DFT results

According to GGA-PBEsol, Sn knocked out of Ge at +1.5% strain has a formation energy of the Frenkel defect of 4.44 eV and a defect-pair relaxation volume of -3.31 Å3.
According to GGA-PBEsol, a recoiling thallium atom in +1%-strained GaSb has a formation energy of the Frenkel defect of 2.95 eV.
According to GGA-PBEsol, a recoiling zinc atom in +1%-strained GaN has a formation energy of the Frenkel defect of 7.78 eV and a defect-pair relaxation volume of 12.9 Å3.
According to GGA-PBEsol, a recoiling thallium atom in −0.2%-strained InP has a formation energy of the Frenkel defect of 4.73 eV and a defect-pair relaxation volume of -8.28 Å3.
At the GGA-PBEsol level, a recoiling cadmium atom in −2%-strained GaSb shows a formation energy of the Frenkel defect of 2.41 eV.
At the GGA-PBEsol level, a recoiling cadmium atom in +1%-strained AlP shows a formation energy of the Frenkel defect of 4.74 eV.
At the GGA-PBEsol level, a recoiling thallium atom in −0.2%-strained GaAs shows a formation energy of the Frenkel defect of 4.82 eV and a defect-pair relaxation volume of -3.95 Å3.
According to GGA-PBEsol, a recoiling mercury atom in −1.72%-strained GaP has a formation energy of the Frenkel defect of 4.86 eV and a defect-pair relaxation volume of -6.48 Å3.